At the PBEsol level, the neutral Si vacancy in Pt2Si [No. 139] (supercell size: 24 atoms, chemical potential limit: Pt-rich) shows a defect formation energy of 0.62 eV. At the PBEsol level, the neutral N vacancy (site 3 of 4) in NbTi7N8 [No. 12] (32-atom simulation cell, with respect to the elemental phases) shows a defect formation energy of 2.59 eV. Experimentally, NiBi (P63/mmc) has a band gap of 0 eV (B8_1, a metal, no gap). According to PBE, NiAs-type NiBi has a theoretical band gap of 0.00 eV. According to PET-OMat-S (machine-learned potential), Ta5MoC6 [C2/m] has an energy of formation of -0.52 eV/atom. According to r2SCAN+rVV10, RhNi4 [Immm] has a net moment of 0.78 μB/atom. At the PBEsol level, SnGe3 [No. 160] shows an energy of formation of 0.04 eV/atom. Experiment gives undoped Al0.25Ga0.25In0.5P (alloy, F-43m) a band gap of 2.25 eV (disordered alloy, at direct-indirect crossover composition). At the LDA level, a Si substitutional on In (site 1 of 2) in AlGaIn2P4 [No. 8] (doped with 12.5% silicon, biaxially strained by -2% in the ordered crystal's own (001) plane) shows a theoretical widest gap near the Fermi level of 1.210 eV and a theoretical gap between filled and empty levels of 0.000 eV. Experimentally, bulk Ti (hexagonal) has a band gap of 0 eV (a metal, no gap). At the LDA level, the (11-20) surface plane of Ti [No. 191] (4.6 Å thick film) shows a theoretical band gap of 0.00 eV.